At the DFT (r2SCAN) level, the (100) surface plane of ordered In₀.₄Ga₀.₄Al₀.₂N (C2, #5) (film thickness 14.8 Å) shows an electron affinity of 5.28 eV.